Q: What does r2SCAN+rVV10 with HSE06 band edges give for the VFeSb(110) (F-43m)/InP(110) (F-43m) interface?
A: The valence offset (film less substrate) is 0.631 eV and the conduction offset (film less substrate) is 0.694 eV.

Q: What does r2SCAN+rVV10 with HSE06 band edges give for the Al4C3(0001) (R-3m)/BAs(111)A (F-43m) interface, lattice match 2?
A: The valence offset (film less substrate) is -1.30 eV and the conduction offset (film less substrate) is -0.912 eV.

Q: What does r2SCAN with HSE06 band edges give for Mo on In2AsP(001) (remark: this method failed a lab check: a barrier's change between two contacts on one III–V crystal; this method failed a lab check: a barrier's change between two nitrides or other such compounds on Si or Ge)?
A: The electron barrier is -0.0500 eV and the hole barrier is 0.801 eV.

Task: estimate the r2SCAN meta-GGA result for Pd3Hf/amorphous Al2O3 (remark: a learned potential made the glass; this method failed a lab check: effective work function on HfO₂).
Answer: effective work function 4.39 eV

Task: estimate the r2SCAN+rVV10 result for Im-3m K(111) on R-3 SbI3(0001).
Answer: shortest distance across 3.23 Å and interface dipole -1.88 eV

Q: What does r2SCAN+rVV10 give for Zr(0001) (P6_3/mmc) grown on AgInSe2(110) (I-42d)?
A: The shortest distance across is 2.59 Å and the interface dipole is -0.358 eV.

Q: What does r2SCAN+rVV10 with HSE06 band edges give for the 2D heterostructure MoxW1−xSe2 (x = 0.25)/SnSb2Te4?
A: The electron barrier from the lower sheet into the upper is 0.797 eV.

Task: estimate the r2SCAN meta-GGA result for Ti3Cu/amorphous ZrO2 (remark: a learned potential made the glass).
Answer: work function of the parted electrode 3.53 eV and unrelaxed work of separation 4.50 J/m²

Q: What does r2SCAN+rVV10 give for Re(0001) (P6_3/mmc) grown on PbF2(111) (Fm-3m)?
A: The shortest distance across is 2.27 Å and the interface dipole is 1.05 eV.

Q: What does r2SCAN+rVV10 give for Ba4As2O(001) (I4/mmm) grown on MgS(100) (Fm-3m)?
A: The work of separation is 0.590 J/m², the shortest distance across is 2.75 Å and the interface dipole is -2.02 eV.

Q: What does derived from HSE06 and from an estimate of the branch point (r2SCAN+rVV10) give for monoclinic BaSiS3 in P2_1/c?
A: The shifted height of the branch point above the conduction-band bottom is -2.053 eV.

Q: What does r2SCAN meta-GGA give for 4H-SiC covered by amorphous Ta0.7Hf0.3O2.35 (remark: a learned potential made the glass)?
A: The insulator density is 7.26 g/cm³ and the insulator's optical permittivity is 3.92.

Q: What does dielectric-dependent PBE0 give for GaN covered by amorphous Sc0.6B0.4O1.5 (remark: a learned potential made the glass)?
A: The computed insulator gap is 7.00 eV.

Q: What does r2SCAN+rVV10 with HSE06 band edges give for the Sr2Ge(001) (Pnma)/SrCO3(100) (Pnma) interface?
A: The valence offset (film less substrate) is 4.87 eV and the conduction offset (film less substrate) is -0.746 eV.

Q: What does r2SCAN meta-GGA give for W on GaSb(001)?
A: The interface energy is 1.77 J/m².

Q: What does r2SCAN+rVV10 give for Ge(110) (Fd-3m) grown on InGaO3(11-20) (P6_3/mmc)?
A: The work of separation is 1.46 J/m², the shortest distance across is 1.84 Å and the interface dipole is 0.814 eV.

Task: estimate the r2SCAN+rVV10 with HSE06 band edges result for P-3m1 BaMg2As2(0001) on F-43m LiZnP(110).
Answer: valence offset (film less substrate) -0.313 eV and conduction offset (film less substrate) -0.591 eV

Task: estimate the r2SCAN+rVV10 result for TbTe(100) (Fm-3m) grown on TaN(100) (Fm-3m).
Answer: work of separation 1.27 J/m², shortest distance across 2.33 Å and contact potential 0.180 eV

Task: estimate the r2SCAN+rVV10 result for Cmcm YBO3(100) on I4/mmm BaO2(110).
Answer: work of separation 1.24 J/m², shortest distance across 2.27 Å and interface dipole 1.44 eV

Q: What does HSE06 with spin–orbit coupling give for Al0.6875Ga0.3125N/Al0.875Ga0.125N on Al0.6875Ga0.3125N(0001) (remark: this method failed a lab check: barrier for holes)?
A: The hole barrier from the first layer into the second is 0.105 eV.

Q: What does r2SCAN+rVV10 with HSE06 band edges give for Ni(001)/Ga2O3(100) (β-gallia structure)?
A: The electron barrier is 0.534 eV.
Experimentally, Ni on Ga2O3 (β) has a Schottky barrier for electrons of 1.1 eV (2.8e+17 carriers per cm³, n-type, H3PO4 etched, ideality factor 1.05, I-V and C-V).

Q: What does r2SCAN+rVV10 give for V2Se9(110) (C2/c) grown on Al2O3(100) (C2/m)?
A: The work of separation is 0.240 J/m², the shortest distance across is 2.69 Å and the interface dipole is -0.471 eV.

Q: What does r2SCAN+rVV10 give for Ta(110) (Im-3m) grown on SiGe(110) (F-43m)?
A: The shortest distance across is 2.50 Å and the interface dipole is 0.257 eV.

Task: estimate the r2SCAN+rVV10 result for In2Ge2O7(110) (C2/m) grown on Y2Si2O7(110) (C2/m).
Answer: work of separation 2.40 J/m², shortest distance across 2.20 Å and interface dipole 1.43 eV

Q: What does r2SCAN+rVV10 with HSE06 band edges give for the 2D heterostructure HfS2/phosphorene?
A: The electron barrier from the lower sheet into the upper is -0.948 eV.

Q: What does r2SCAN+rVV10 with HSE06 band edges give for the CaSnO3(010) (Pnma)/HfO2(001) (P4_2/nmc) interface?
A: The valence offset (film less substrate) is 0.503 eV and the conduction offset (film less substrate) is -1.59 eV.

Q: What does r2SCAN+rVV10 give for Ti2AlC(0001) (P6_3/mmc) grown on InS(101) (Pnnm)?
A: The shortest distance across is 2.40 Å and the interface dipole is 0.264 eV.

Q: What does r2SCAN+rVV10 with HSE06 band edges give for Pnma GdScO3(001) on P31c Ge3N4(10-10) (remark: 4f levels left out)?
A: The valence offset (film less substrate) is -0.983 eV and the conduction offset (film less substrate) is 1.48 eV.

Task: estimate the r2SCAN+rVV10 result for P63/mmc InGaO3(11-20) on F-43m BeTe(110).
Answer: work of separation 1.30 J/m², shortest distance across 1.51 Å and interface dipole -1.61 eV

Task: estimate the r2SCAN+rVV10 result for Cu3Au(100) (Pm-3m) grown on Nb2Se9(001) (P-1).
Answer: shortest distance across 2.35 Å and interface dipole -0.652 eV

Task: estimate the r2SCAN+rVV10 result for RuB2(001) (Pmmn) grown on K2MgH4(001) (I4/mmm), lattice match 2.
Answer: shortest distance across 1.91 Å and interface dipole 2.94 eV

Task: estimate the r2SCAN meta-GGA result for Mg on BP(110).
Answer: interface energy 0.963 J/m²